Compound & Space group & Case & Method & Electron band mass [m₀] \\
\hline
C8H9NSe & P-1 & +0.75% isotropic strain within the (001) plane & r²SCAN+D3(BJ) & 1.42 \\
K2AgF3 & P-3m1 & - & HSE06 & 0.71 \\